Within PET-MAD-S 1.6 (machine-learned potential), SSe2Sn4Te (space group P4mm, no. 99) is found to have a volume of 28.9 Å³ per atom.
Within DFT (PBEsol), Eu2FeH6 (space group Fm-3m) (+0.5% biaxial strain in the (001) plane) is found to have a largest spin moment on one atom of 6.555 μB, an energy relative to the unstrained cell of 0.142 meV/atom and a mean in-plane stress, positive in tension of 0.763 GPa.
BeHPSr (space group P3m1, no. 156) was studied in DFT (PBEsol), where its lowest optical phonon at the zone centre (negative if imaginary) equals 195.6 cm⁻¹, its mean electronic relative permittivity equals 8.640, its long-wavelength refractive index (mean over directions) equals 2.939 and its birefringence (extraordinary less ordinary index) equals -0.122.
Within EAM (force field), Au7Ni (space group Fm-3m, no. 225) is found to have a shear modulus (Hill average) of 33.38 GPa, a Young's modulus (Hill average) of 93.96 GPa, an elastic constant C11 of 193.3 GPa, an elastic constant C12 of 157.1 GPa, an elastic constant C44 of 50.29 GPa and a Poisson's ratio (Hill average) of 0.407.
Within DFT (PBEsol), AsGa2N (space group R3m, no. 160) (remark: doubtful) is found to have a Drude plasma energy (mean over directions) of 2.479 eV, a Drude plasma energy (in the basal plane) of 2.798 eV and a Drude plasma energy (along c) of 1.666 eV.
FeGe3La (space group I4mm, no. 107) (ε_biax = -1.5% in the (001) plane) was studied in HSE06 hybrid DFT, where its calculated band gap equals 0.00 eV.
AlAsBa2O6 (space group Fm-3m, no. 225) was studied in AM05 (remark: doubtful), where its hole mass (harmonic mean over directions) equals 1.007 m_e.
Within HSE06 hybrid DFT, As2CaRu2 (space group I4/mmm, no. 139) is found to have a density of states within about 0.2 eV of the Fermi level of 0.217 states/eV per atom.
Nb3O12Ta3Zr2 (space group P1, no. 1) was studied in MS1, where its hole mass (harmonic mean over directions) equals 2.437 m_e and its energy of mixing from ZrNb3O6 and ZrTa3O6 in the R-3 structure equals -3.238 meV/atom.
Within TM, Fe3GaSi2 (space group P6/mmm, no. 191) (ε_biax = -1.6% in the (0001) plane) is found to have a net magnetic moment of 0.00 μB per atom.
C2GeSi (space group R3m, no. 160) (at 20 gigapascals) was studied in r2SCAN meta-GGA, where its change in volume equals -8.557 %.
TiWCu (space group P4/nmm) (+1.2% biaxial strain in the (110) plane) was studied in BEEF-vdW, where its volume equals 15.2 Å³ per atom.
Within r2SCAN meta-GGA, HgZnSSe (space group P63mc) is found to have a calculated smallest direct gap of 0.638 eV.
Within PET-OMAD-S (machine-learned potential), Al2BiSb (space group P-4m2, no. 115) is found to have a shear modulus (Hill average) of 26.39 GPa, a Young's modulus (Hill average) of 66.69 GPa, an elastic constant C11 of 88.24 GPa, an elastic constant C12 of 19.12 GPa, an elastic constant C13 of 34.75 GPa and an elastic constant C33 of 69.25 GPa.
Within DFT (PBEsol), TiSiC2 (space group Pmn21) is found to have a calculated smallest direct gap of 1.181 eV.
Within DFT-LDA, CaCd3La2 (space group P4/mmm, no. 123) is found to have a density of states within about 0.2 eV of the Fermi level of 0.969 states/eV per atom.